DFT results

Formula & System & Functional & Remark & Result \\
\hline
amorphous 2:3:1 indium-gallium-zinc oxide & Zn atom (bonded to 5 O at 1.99 to 2.12 Å), pristine, quenched model 3 & LAK on r2SCAN geometries & such values missed their lab check; a learned potential made the glass & quadrupole coupling C_Q of ⁶⁷Zn 21.3 MHz \\
amorphous In-Ga-Zn oxide (In:Ga:Zn = 2:1:3) & Zn atom (bonded to 4 O; 2.22 Å from the defect) at interstitial H (charge +1; as a hydroxyl; nearest metals Zn at 2.2 Å, Zn at 2.4 Å, Zn at 2.4 Å, Zn at 2.5 Å and Zn at 3.2 Å) & r2SCAN & such values missed their lab check; a learned potential made the glass; includes a lasting rearrangement of the glass & quadrupole coupling C_Q of ⁶⁷Zn 32.6 MHz; field-gradient asymmetry η 0.44 \\
a-Ga-Zn-O (cation ratio Ga:Zn = 1:2) & Zn atom (bonded to 5 O at 1.97 to 2.47 Å), pristine, quenched model 4 & LAK on r2SCAN geometries & such values missed their lab check; a learned potential made the glass & quadrupole coupling C_Q of ⁶⁷Zn 17.9 MHz \\
amorphous 1:3:6 indium-gallium-zinc oxide & Zn atom (bonded to 4 O; 3.10 Å from the defect) at interstitial H (charge -1; as H on metal; nearest metals Zn at 1.6 Å, Zn at 1.8 Å, Ga at 2.5 Å, Zn at 3.1 Å and In at 3.2 Å) & HSE06 on r2SCAN geometries & such values missed their lab check; a learned potential made the glass; usually not the lowest form at this charge & quadrupole coupling C_Q of ⁶⁷Zn 16.6 MHz \\
amorphous In-Ga-Zn oxide (In:Ga:Zn = 5:1:3) & Zn atom (bonded to 4 O; 3.39 Å from the defect) at an O vacancy holding one H (charge -1; as H on metal; the missing O was bonded to 1 In, 1 Ga and 1 Zn; nearest metals Zn at 1.5 Å, In at 2.1 Å, Ga at 2.5 Å, Zn at 3.3 Å and Zn at 3.4 Å) & LAK on r2SCAN geometries & such values missed their lab check; a learned potential made the glass; it may ionize in a larger cell; metals trap two of the electrons, and in HSE06 such forms are almost never as stable as charge +1; the sign means little, as η is near 1 & quadrupole coupling C_Q of ⁶⁷Zn -20.9 MHz \\
a-In-Zn-O (cation ratio In:Zn = 1:2) & Zn atom (bonded to 4 O at 1.95 to 2.02 Å) (the lower in coupling of 2 such), pristine, quenched model 7 & LAK on r2SCAN geometries & such values missed their lab check; a learned potential made the glass & quadrupole coupling C_Q of ⁶⁷Zn -12.1 MHz \\
amorphous InGaZnO$_{4}$ quenched at 3 K/ps & Zn atom (bonded to 5 O; 2.50 Å from the defect) at interstitial H (charge +1; as a hydroxyl; nearest metals Zn at 2.3 Å, Zn at 2.4 Å, Zn at 2.5 Å, Ga at 2.6 Å and In at 2.9 Å) & LAK on r2SCAN geometries & such values missed their lab check; a learned potential made the glass; includes a lasting rearrangement of the glass; the sign means little, as η is near 1 & quadrupole coupling C_Q of ⁶⁷Zn -11.1 MHz \\
amorphous 1:3:2 indium-gallium-zinc oxide & Zn atom (neighbours O at 1.95, 1.99 and 2.19 Å; H at 1.57 Å; nearest metal Ga at 2.84 Å; 1.57 Å from the defect) at an O vacancy holding one H (charge -1; as H on metal; the missing O was bonded to 2 Ga and 1 Zn; nearest metals Ga at 1.5 Å, Ga at 1.6 Å, Zn at 2.0 Å, Ga at 3.5 Å and Zn at 3.5 Å) & LAK on r2SCAN geometries & such values missed their lab check; a learned potential made the glass; metals trap two of the electrons, and in HSE06 such forms are almost never as stable as charge +1 & quadrupole coupling C_Q of ⁶⁷Zn 29.8 MHz; field-gradient asymmetry η 0.85 \\